According to HSE12s, the (110) face of carbon nitride imide (HC<sub>2</sub>N<sub>3</sub>) (3.9 Å thick film) has a calculated band gap of 4.17 eV.
At the DFT-LDA level, the (11-20) face of Zr<sub>4</sub>SnC<sub>2</sub>Sb (P-6m2, no. 187) (5.1 Å thick film) shows a calculated band gap of 0.00 eV.
According to HSEsol, ZnGa<sub>2</sub>SeTe<sub>3</sub> (P1, no. 1) has a calculated band gap of 1.75 eV.
According to rev-vdW-DF2, a 2D sheet of NbTe<sub>2</sub> (P6<sub>3</sub>/mmc, no. 194) (2-layer-thick film) has a calculated band gap of 0.00 eV. As measured, bulk NbTe2 (C2/m) has a band gap of 0 eV (a metal, no gap).
At the HSEsol level, the (010) face of BaAuSbTe<sub>3</sub> (P2<sub>1</sub>/m, no. 11) (8.9 Å thick film) shows a calculated band gap of 1.25 eV.
According to HSE06 hybrid DFT, the (10-10) face of Mn<sub>5</sub>Ir (P-62m, no. 189) (11.3 Å thick film) has a calculated band gap of 0.00 eV.
According to HSEsol, the (110) face of CuInSn<sub>2</sub> (P4/mmm, no. 123) (11.3 Å thick film) has a calculated band gap of 0.00 eV.
At the HSE03 level, RhNi<sub>4</sub>Al<sub>5</sub> (P4/mmm, no. 123) shows a calculated band gap of 0.00 eV.
According to r2SCAN+rVV10, L21 YAg<sub>2</sub>In has a calculated band gap of 0.00 eV.
According to HSE06 hybrid DFT, Cu2HgSiSe2Te2 (Fmm2) has a calculated band gap of 0.82 eV.
At the r2SCAN meta-GGA level, the (100) face of MgHgTe<sub>2</sub> (Pmn2<sub>1</sub>, no. 31) (6.9 Å thick film) shows a calculated band gap of 1.84 eV.
According to HSE06 hybrid DFT, the (110) face of Rb<sub>2</sub>PdF<sub>3</sub>Cl (Amm2, no. 38) (8.9 Å thick film) has a calculated band gap of 3.58 eV.
According to HSE06 hybrid DFT, KRhSeS (C2/m, no. 12) has a calculated band gap of 1.97 eV.
At the PBEsol+DMFT level, RbCuMnTeS (C2221) (remark: not the ground state) shows a calculated band gap of 1.79 eV.
According to r2SCAN meta-GGA, Ti<sub>2</sub>ZrCoRh<sub>2</sub> (I4mm, no. 107) has a calculated band gap of 0.00 eV.
At the r2SCAN meta-GGA level, the (010) face of Ba<sub>2</sub>ZnSn (P2<sub>1</sub>/m, no. 11) (9.6 Å thick film) shows a calculated band gap of 0.20 eV.